First-principles data

formula & space group & case & functional & remark & result \\
\hline
a-InZnO (In:Zn = 1:5) & - & O atom (bonded to 4 Zn; 2.66 Å from the defect) at interstitial H (charge -1; as a hydroxyl; nearest metals Zn at 2.4 Å, Zn at 2.4 Å, Zn at 2.5 Å, Zn at 2.6 Å and Zn at 2.6 Å) & LAK on r2SCAN geometries & such values missed their lab check; a learned potential made the glass; it may ionize in a larger cell; metals trap two of the electrons, and in HSE06 such forms are almost never as stable as charge +1; includes a lasting rearrangement of the glass & quadrupole coupling C_Q of ¹⁷O -1.59 MHz \\
interstitial Ir in amorphous MgAl$_{2}$O$_{4}$ & - & averaged over the lowest-energy site in each cell & r²SCAN & not checked against measurements; a learned potential made the glass & transition level above valence band (+3/+2) 1.08 eV; transition level above valence band (+2/+1) 1.17 eV; transition level above valence band (+1/-1) 2.59 eV \\
Ni & Fm-3m & free-standing 1 nm diameter [100] nanowire, 26 atoms per repeat & r2SCAN on rescaled PBEsol geometries & not checked against measurements & excess energy over the bulk crystal (0 K) 0.711 eV/atom; excess energy per nominal surface area (0 K) 2.71 J/m² \\
Zn$_{4}$SeS$_{3}$ & P$\bar{4}$3m, no. 215 & cobalt at an interstitial site (Co$_\text{i}$), chemically ordered alloy & r2SCAN with HSE06 band edges & a lower state may be missing; such peaks were too low in GaN & emission peak if radiative (electron capture at charge +2) 1.78 eV \\
Ge(100)-(2×1)-H with singly H-terminated dimer atoms & - & reaction Ge-H* + Ti(NMe2)4 → Ge-Ti(NMe2)3* + HNMe2 (ligand exchange on a hydrogen-ended surface), surface cell area 1.28 nm² & HSE06-D3(BJ)//r2SCAN+rVV10 & not checked against measurements; a lower path may exist & activation barrier (from the adsorbed state) 0.34 eV; transition-state energy (relative to the separated reactants) -0.46 eV; reverse barrier (from the adsorbed products) 0.44 eV; overall barrier (largest rise from any state to a later one, desorption included) 0.34 eV \\
uncoated TiC(100) substrate & - & ordered monolayer of the amine C8H19N (R-NH2 → RNH2*, R = octyl), 3.57 molecules/nm², 1 per cell & rev-vdW-DF2 & this kind of calculation missed its lab check; such tilts were far too large & tilt of the tails from the surface normal 55 degrees \\
Ru(0001) with a quarter monolayer of atomic oxygen adsorbed at hcp hollows in a (2×2) arrangement & - & C atom (bonded to 3 H and C; 2.9 Å above the adsorbate-free surface's top heavy atom; one of 2 alike) of intact adsorbed SiH2(NEt2)2, adsorbate coverage of 0.57 per nm² & r2SCAN ΔSCF on r2SCAN+rVV10 geometries & its lab check passed, but had no case like this; partly dissociated, with a bond stretched by over 18%; at best metastable, as a reacted form is lower; a bond of the surface opens & core-level C 1s binding energy (from the Fermi level, calibrated to one measured line) 285.05 eV \\
aqueous cleavage of the Si-H bond of Si(OH)-H on an edge of a ten-atom cage cut from silicon and capped with H, as on a (100) face (a cluster model of silicon) by HF with H3O⁺ & - & associative reaction path, 1 M etchant as a preformed complex, 3 added explicit waters & ωB97M-V/SMD//B3LYP-D4 & this method missed its lab check & Gibbs energy barrier at 25 °C (largest rise from the reactants or any minimum reached first) 73.0 kJ/mol; log10 of the Eyring rate per bond in s⁻¹ (25 °C, 1 mol/L of preassociated etchant) 0.0 \\
diamond cubic Si & Fd-3m & In on Si's site next to interstitial Cr, net spin 4 μB at charge +1 and 5 μB at charge 0 & DD-r2SCAN & such values missed their lab check & vertical emission energy if radiative (electron capture at charge +1) 0.74 eV; vertical photoionization energy (electron release from charge 0) 0.90 eV; vertical emission energy if radiative (hole capture at charge 0) 0.24 eV; vertical photoionization energy (hole release from charge +1) 0.41 eV \\
the reaction MoBr3* → MoBr2* + Br* on Si-terminated Mo5Si3(110) & - & - & optB88-vdW//rev-vdW-DF2 & this method puts whole depositions too far uphill & reaction energy (each species adsorbed separately) -0.33 eV \\
Ag solute at the Σ5 (310)[001] STGB in bcc W & - & GB solute coverage = 1.26 atoms nm⁻² & r²SCAN & this method missed its lab check & segregation energy from its most stable site in bulk W (negative if bound) (most stable site) -0.87 eV \\
3C-SiC & - & complex formed by a boron substitutional on silicon and a phosphorus substitutional on silicon (BSi–PSi), 3C polytype, charge 0, Cs symmetry, local vibrational mode: the 3rd highest of 4, in a phonon gap & r²SCAN & its lab check passed, but had no case like this & isotope shift of the harmonic wavenumber (¹⁰B in place of ¹¹B at the defect's B) 6.5 cm-1 \\
the gas-phase protolysis WOCl4 + CH3C(O)OH → WO(CH3C(O)O)Cl3 + HCl & - & - & transition-state theory with Eckart tunneling on PW6B95-D3(BJ)//ωB97X-D3(BJ) & the same calculation in ωB97M-V missed its lab check on rates; overstated, as the saddle lies below the reactants & log10 of the rate constant in cm³ molecule⁻¹ s⁻¹ (100 °C, high-pressure limit) -13.1; log10 of the rate constant in cm³ molecule⁻¹ s⁻¹ (200 °C, high-pressure limit) -13.4; log10 of the rate constant in cm³ molecule⁻¹ s⁻¹ (300 °C, high-pressure limit) -13.6; log10 of the rate constant in cm³ molecule⁻¹ s⁻¹ (400 °C, high-pressure limit) -13.7 \\
amorphous Ga-Zn oxide (Ga:Zn = 2:1) & - & O atom (bonded to 2 Ga and 1 Zn; 2.81 Å from the defect) at an O vacancy with one H 3.0 Å away (charge -1; as H on metal; the missing O was bonded to 2 Ga and 2 Zn; the metals nearest to the vacant site are Ga at 1.1 Å, Ga at 1.7 Å, Zn at 2.5 Å, Ga at 3.2 Å and Zn at 3.4 Å) & r²SCAN & not checked against measurements; a learned potential made the glass; metals trap two of the electrons; includes a lasting rearrangement of the glass; without the cell's charged background, about 0.2 eV higher per unit of positive charge; with the core hole its sign may differ & initial-state O 1s binding-energy shift (relative to its element's mean in the defect-free film) 0.32 eV; initial-state O 1s binding-energy shift (relative to the same atom without the defect) -0.16 eV \\
amorphous In-Ga-Zn oxide (In:Ga:Zn = 1:1:2) & - & In atom (bonded to 6 O; 3.74 Å from the defect) at an O vacancy (charge 0; the missing O was bonded to 1 In, 1 Ga and 2 Zn; nearest metals Zn at 1.8 Å, In at 1.9 Å, Zn at 1.9 Å, Ga at 2.5 Å and Zn at 3.4 Å) & LAK on r2SCAN geometries & such values missed their lab check, which had only other elements; a learned potential made the glass & quadrupole coupling C_Q of ¹¹⁵In 156 MHz \\
a-GaZnO (Ga:Zn = 1:5) & - & Ga atom (neighbours O at 1.81, 1.82 and 1.82 Å; H at 1.74 Å; nearest metal Ga at 3.03 Å; 1.74 Å from the defect) at an O vacancy holding one H (charge +1; as H on metal; the missing O was bonded to 2 Ga and 1 Zn; nearest metals Ga at 1.9 Å, Ga at 2.0 Å, Zn at 2.6 Å, Zn at 3.0 Å and Zn at 3.4 Å) & LAK ΔSCF on r2SCAN geometries & not checked against measurements; a learned potential made the glass; without the cell's charged background, about 0.2 eV higher per unit of positive charge & core-level Ga 2p binding-energy shift (relative to its element's mean in the defect-free film) 0.42 eV \\
a-InGaZnO$_{4}$ (low density, 5.53 g/cc) & - & Zn atom (bonded to 4 O; 3.58 Å from the defect) at two interstitial H from a split H2 (charge 0; as one H on metal and a hydroxyl; the metals nearest to either H are Zn at 1.7 Å, Zn at 1.7 Å, Zn at 2.3 Å, Ga at 2.4 Å and Ga at 2.6 Å) & HSE06 on r2SCAN geometries & such values missed their lab check; a learned potential made the glass & quadrupole coupling C_Q of ⁶⁷Zn -29.1 MHz \\
HfZrO$_{4}$ & Pc, no. 7 & tungsten substitutional on hafnium (WHf), polar orthorhombic phase, Hf and Zr in alternate (001) planes, charge +1, spin 1/2, about C1 symmetry, nucleus: Zr with 7 O at 2.02 to 2.27 Å, 3.42 Å from the atom with the most spin & r2SCAN on HSE06 geometries & hardly checked against measurements for such a metal; the isotropic part is numerically unsure by about 3 MHz; the isotropic part lacks core polarization; in a test radical the isotropic part was over 25% off the all-electron value & isotropic ⁹¹Zr hyperfine coupling a -5.55 MHz \\
GaP & - & hafnium substitutional on gallium (HfGa), charge 0, spin 1/2, about D2 symmetry, nucleus: P with 3 Ga at 2.35 to 2.36 Å and 1 Hf at 2.49 Å, 2.49 Å from the atom with the most spin, mean of 4 alike & PBEsol on HSE06 geometries & - & net spin on the atom (in its Voronoi cell) 0.035 electrons \\
the reaction TiI4* + SiCl3* → TiI3* + SiCl3I* on Si/Ti-terminated Ti5Si3(0001) & - & - & harmonic transition-state theory on rev-vdW-DF2 & this method missed its lab check on barriers; the program warned about an electronic state; the barrier may be too low, as DFT didn't follow the whole path & log10 of the forward rate constant in s⁻¹ (200 °C, per site at unit coverages) -4.3; log10 of the forward rate constant in s⁻¹ (300 °C, per site at unit coverages) -1.4; log10 of the forward rate constant in s⁻¹ (400 °C, per site at unit coverages) 0.7; log10 of the backward rate constant in s⁻¹ (300 °C, per site at unit coverages) 0.4 \\
supported 4-atom Ni cluster on hydroxylated m-HfO$_{2}$($\bar{1}$11) bearing 2.3 terminal and 2.3 bridging OH groups per square nanometre & - & unreacted on the surface & PBEsol & the same calculation in r2SCAN+rVV10 missed its lab check & energy of the heaped or upright form less the flat-lying form -0.79 eV \\
adsorbed SiH$_{3}$SiHSiH$_{3}$ on Si-terminated NbSi$_{2}$(10$\bar{1}$2) carrying 5.2 pre-adsorbed I per nm² & - & 1.53 nm² surface supercell & RPBE//rev-vdW-DF2 & the same calculation in rev-vdW-DF2 missed its lab check on clean surfaces; the surface itself rearranges; the layer rearranges into a higher form than its reference, and a lower one may exist & formation energy (against SiH4(g) and H2(g)) 0.79 eV \\
reaction HF + SiH$_{2}$(OH)(SiH$_{3}$) → SiHF(OH)(SiH$_{3}$) + H$_{2}$ in aqueous solution & - & 1 mol dm⁻³ in pure water, undissociated forms, no explicit solvent & PBE0-D3(BJ)/SMD//B3LYP-D4 & checked against only a few measurements; the continuum hydrates HF too weakly & Gibbs energy of reaction at 25 °C -104.0 kJ/mol \\
interstitial H in amorphous In-Si-O with an In/Si atomic ratio of 5/1 & - & -1 charge state, OH with O bonded to In×2 (2.08/2.10 Å), d(H···O) = 2.04 Å to the next O & r²SCAN & a learned potential made the glass; this method's wavenumbers just missed their lab check & harmonic O-H stretch wavenumber 3564 cm-1; O-H bond length 0.974 Å; Bader charge of H 0.63 e \\